Compound; Space group; Theory; Result
K₃(B₁₂H₁₂)Cl; R3̄m; HSE06; "theoretical minimum direct energy gap 6.54 eV; theoretical band gap with SOC 6.46 eV"
NaBa₂Cu₃O₆; Fmmm; r2SCAN; net magnetic moment μ 0.00 μB/atom